Calculated properties

AlSr (R-3m) by DFT (LDA) -> atomic volume 34.4 Å³/atom
HgTe3Zn2 (P3m1) by DFT-PBEsol -> B0 47 GPa
chalcopyrite BeGeN2 by DFT-r2SCAN -> cell parameter a 4.182 Å, c 8.439 Å, density ρ 4.934 g/cc, mean nearest-neighbour distance 1.796 Å
Hg2Na2SeTe (C2/m) by r2SCAN+SOC -> ΔEf -0.66 eV/atom
BNbRu (P-62m) by DFT-PBEsol (remark: without LO-TO splitting) -> highest-frequency Γ mode without LO–TO splitting 593 cm^-1
AlAs2Ga2Sb (P3m1) by DFT-HSE06 -> calculated E_gap 0.51 eV
CRu3Ti (Pm-3m), on the lattice of ZrRu3C by MACE-MPA-0 (machine-learned potential) (remark: without LO-TO splitting) -> highest-frequency Γ mode without LO–TO splitting 405 cm^-1
Zn6GeO8 (Fm-3m) by r2SCAN+D3(BJ)-ATM -> static dielectric constant 16.3